When ScInAl6N8 in Cm is calculated with WC (remark: doubtful: it includes the strain energy of another functional's geometry), the formation enthalpy is -1.4 eV/atom.

When W5Mo2 in I4/mmm is calculated with SevenNet-l3i5 (machine-learned potential), the formation enthalpy is 0.0 eV/atom.

When LaSnPb2 in P4/mmm is calculated with DFT-PBE, the formation enthalpy is -0.5 eV/atom.

When delafossite AgAlO2 in R-3m is calculated with DFT-PBEsol, the formation enthalpy is -2.1 eV/atom.